Simulation summary

crystal  functional  BE of the complex [kJ mol⁻¹]  activation barrier for insertion [kJ mol⁻¹]  ΔE of reaction [kJ mol⁻¹]
insertion GaH + H3CH2Si–SH → H3CH2Si–GaH–SH  CCSD(T) at the basis limit  27.69  59.94  -113.71